Computed values

VMnGa₅ (space group Cmmm); r2SCAN; per-atom electron population of the occupied V(3d) states 4.1; EF-referenced center of mass of the occupied V 3d partial DOS -1.73 eV; per-atom electron population of the occupied Mn(3d) states 5.8; EF-referenced center of mass of the occupied Mn 3d partial DOS -2.47 eV; per-atom electron population of the occupied Ga(4s) states 1.0; EF-referenced center of mass of the occupied Ga 4s partial DOS -6.94 eV
Ni₄Pt₃Zn (space group C2); r2SCAN; computed E_gap with SO coupling 0.00 eV
Ta₅Mn₄Rh (space group P4/mmm); r2SCAN; resistivity–mean free path product along the worst axis 37.7 ×10⁻¹⁶ Ω m²; transport spin polarization -11 %
UPtGa5 (space group P4/mmm); r2SCAN; magnetic moment 0.00 μ_B/atom
ZrFeSi (space group P4/nmm); r2SCAN; optical reflectivity R at 450 nm 42 %; optical reflectivity R at 550 nm 51 %; optical reflectivity R at 633 nm 54 %; optical reflectivity R at 650 nm 54 %
NaZn₂AlTe₄ (space group I4̄2m); r2SCAN+rVV10; electron effective mass for density of states calculations 0.16 m₀; electron effective density of states (Nc) at room temperature 1.7e+18 per cm³; energy offset of the second conduction band from the first 0.91 eV; hole mass 0.75 m₀; density of states effective mass of holes 0.95 m₀; effective DOS Nv (T = 300 K) 2.3e+19 per cm³
Li₃Pd₃Zn₂ (space group R3m); r2SCAN; optical reflectivity R at 450 nm 57 %; optical reflectivity R at 550 nm 60 %; optical reflectivity R at 633 nm 65 %; optical reflectivity R at 650 nm 66 %
Sr₂Mg₄Au₃In (space group P4̄m2); r2SCAN; wavelength of the reflectance dip 720 nm; dip reflectivity R_dip 74 %
Ca2RuIr3Ga4 (space group P-4m2); r2SCAN; real dielectric function ε1(633 nm) -7.4; absorptive part ε2 of the complex permittivity for 633 nm light 23
Sc₆MgFe₂ (space group Immm); r2SCAN; mean Bader effective charge QB of Sc 1.01 e; mean Bader effective charge QB of Mg -1.16 e; mean Bader effective charge QB of Fe -2.44 e
C₂₄H₄₀FeN₂O₄ (space group P1̄); r2SCAN+rVV10; per-atom electron population of the occupied C(2p) states 2.9; C 2p-band center vs. VBM (occupied states) -5.44 eV; per-atom electron population of the occupied O(2p) states 4.7; O 2p-band center vs. VBM (occupied states) -3.73 eV
Ti₆Ni₁₆Si₇ G-phase; r2SCAN; wavelength of the reflectance dip 430 nm; dip reflectivity R_dip 50 %
RbNaSe (space group P4/nmm); r2SCAN+rVV10; atomic volume 30.4 Å³/atom
FrAs₂ (space group C2/m); r2SCAN+rVV10; average QTAIM atomic volume of Fr 41.6 Å^3; average QTAIM atomic volume of As 31.1 Å^3
2H-copper scandium oxide; r2SCAN; mean Bader effective charge QB of Cu 0.58 e; mean Bader effective charge QB of Sc 2.09 e; mean Bader effective charge QB of O -1.34 e
CaYV2O6 (space group Pc); r2SCAN+U; average QTAIM atomic volume of Ca 11.0 Å^3; average QTAIM atomic volume of Y 12.1 Å^3; average QTAIM atomic volume of V 7.2 Å^3; average QTAIM atomic volume of O 12.1 Å^3